DFT results

Formula; Space group; System; Functional; Remark; Result
orthorhombic ZnSe₂O₅; Pbcn, orthorhombic; free carriers (electrons); HSE06 + SOC; -; 300 K Seebeck coefficient when doped to 1e+21 carriers per cubic centimeter -35 uV/K
monoclinic As₂TeSe₂; C2/m, monoclinic; germanium-for-arsenic substitution (Ge_As), site 4i at 0.3 0 0.86, in the growth that favours it most; r²SCAN+rVV10 with HSE06 band edges; -; formation energy for E_F in the middle of the band gap 0.43 eV
2D heterostructure Mo₀.₅W₀.₅Te₂/BiTeI; -; -; r²SCAN+rVV10; unreliable, as it has next to no gap; interface dipole Δ -0.031 eV
orthorhombic Ag₂GeO₃; P2₁2₁2₁, orthorhombic; -; r²SCAN + SOC; The undoped crystal's own electrons and holes change the coefficient by 10 μV/K or more up to 10¹⁹ per cm³ at 600 K and up to 10²⁰ at 900 K, and the second set's often at heavier doping and lower temperature too. Those values, of which some even have their sign reversed, hang on the gap, and on giving electrons and holes the same relaxation time. r2SCAN usually makes a gap too narrow. HSE06 gives these bands a gap of 1.29 eV; S_b (undoped, 300 K) -149 uV/K
monoclinic HfSc₂Y; C2/m, monoclinic; -; DFT (r2SCAN); -; "electric field gradient V_zz at Y 4.93 ×10²¹ V/m²; yttrium electric field gradient (EFG) asymmetry parameter 0.36; electric field gradient V_zz at Hf 7.63 ×10²¹ V/m²; hafnium electric field gradient (EFG) asymmetry parameter 0.63; Hf NQCC (absolute value) 622 MHz; maximum hafnium nuclear quadrupole resonance (NQR) frequency 128 MHz"
trigonal IrAgSbO₆; P3̄1c, trigonal; 193Ir Mössbauer spectrum; DFT (r2SCAN); -; "iridium quadrupole splitting Δ -0.80 mm/s; electric field gradient V_zz at Ir -4.97 ×10²¹ V/m²; iridium electric field gradient (EFG) asymmetry parameter 0.54"
orthorhombic AgYSrTe₂S; Cmcm, orthorhombic; -; HSE06 + SOC; -; "a-axis Seebeck coefficient α_a (undoped, T = 600 K) 24 uV/K; S_b (undoped, 600 K) 234 uV/K; intrinsic Seebeck coefficient along the c axis at 600 K -747 uV/K"
tetragonal Pt₄NiFe₄; I4/mmm, tetragonal; -; DFT (r2SCAN); -; "electric field gradient V_zz at Pt -5.10 ×10²¹ V/m²; platinum electric field gradient (EFG) asymmetry parameter 0.72"
tetragonal CuRh₄Ni; P4/mmm, tetragonal; -; r²SCAN + SOC; -; m_L(Cu) with spins along the a direction 0.003 μ_B
cubic TaBaF₇; Pa3̄, cubic; lanthanum-for-barium substitution (La_Ba), site 4b at 0.5 0.5 0.5, in the growth that favours it most; r²SCAN with HSE06 band edges; further charges may be stable; formation energy for E_F in the middle of the band gap -1.91 eV
ZrHfO₄; P2₁, monoclinic; vacant zirconium site (Va_Zr), in the growth that favours it most; r²SCAN with HSE06 band edges; -; formation energy for E_F in the middle of the band gap 2.03 eV
Ba2PtAu; Amm2; -; DFT (r2SCAN); -; "electric field gradient V_zz at Pt 11.6 ×10²¹ V/m²; platinum electric field gradient (EFG) asymmetry parameter 0.36; electric field gradient V_zz at Au 16.1 ×10²¹ V/m²; gold electric field gradient (EFG) asymmetry parameter 0.24; Au NQCC (absolute value) 213 MHz; maximum gold nuclear quadrupole resonance (NQR) frequency 108 MHz"
Fe5Al4Si; P4/mmm; -; DFT (r2SCAN); -; cell volume per atom 12.1 Å^3/atom
triclinic Cr₂AlBaO₈; P1, triclinic; -; r²SCAN+U; -; cell volume per atom 14.0 Å^3/atom
Ag2Al2Te3Se; C2; Mn on Al's site, in the growth that favours it most; r²SCAN+rVV10 with HSE06 band edges; further charges may be stable; formation energy for E_F in the middle of the band gap 0.24 eV
tetragonal Sn₄In₂Ir₄Ba; I4̄2m, tetragonal; -; DFT (r2SCAN); -; "electric field gradient V_zz at Ir -10.7 ×10²¹ V/m²; iridium electric field gradient (EFG) asymmetry parameter 0.38"
CaZn₂P₂ (0001) [P3̄m1] grown on TlBiS₂ (0001) [R3̄m]; -; -; r²SCAN+rVV10 with HSE06 band edges; this method missed its lab check; "E_v(CaZn₂P₂) - E_v(TlBiS₂) -0.07 eV; E_c(CaZn₂P₂) - E_c(TlBiS₂) 1.19 eV"
olivine FePO₄; -; -; r²SCAN + SOC; -; "Fe orbital moment for magnetization along the c axis 0.015 μ_B; m_L(Fe) with spins along the a direction 0.014 μ_B"
UAu2In; Fm-3m; -; DFT (PBEsol); -; "a-axis resistivity at room temperature 64 micro-ohm cm; c-axis resistivity at room temperature 110 micro-ohm cm"
tetragonal CdIrCa₂N; P4/mmm, tetragonal; -; DFT (r2SCAN); -; "electric field gradient V_zz at Ir -40.9 ×10²¹ V/m²; iridium electric field gradient (EFG) asymmetry parameter 0.00"
Ni2RhPt8; C2/m; -; r²SCAN + SOC; -; "orbital moment per Ni atom for M ∥ [−0.18 0 1] 0.005 μ_B; orbital moment per Rh atom for M ∥ [−0.18 0 1] 0.003 μ_B; m_orb(Ni) for M ∥ b 0.009 μ_B; m_orb(Rh) for M ∥ b 0.010 μ_B"
orthorhombic IrRh₅; Cmmm, orthorhombic; 193Ir Mössbauer spectrum; DFT (r2SCAN); -; "iridium quadrupole splitting Δ 0.10 mm/s; electric field gradient V_zz at Ir 0.55 ×10²¹ V/m²; iridium electric field gradient (EFG) asymmetry parameter 0.90"
tetragonal ZnBa₃; P4/mmm, tetragonal; -; DFT (r2SCAN); -; theoretical band gap 0.00 eV
tetragonal InPt₃Pd₁₂; P4/mmm, tetragonal; -; r²SCAN + SOC; -; "magnetocrystalline anisotropy energy per unit volume -1.02 MJ/m³; magnetocrystalline energy -0.15 meV per magnetic atom"